{"compound": "bare Ag(111)", "system": "etch step CF4(g) → CF3 (on 1 Ag) + F (on 3 Ag) (CF4 breaking its C-F bond), 1.15 nm² cell", "method": "r²SCAN+rVV10", "F-C separation at the saddle point (bond broken in the reaction) [Å]": 2.04, "lower bound on the magnitude of the transition-state imaginary frequency [cm-1]": 335}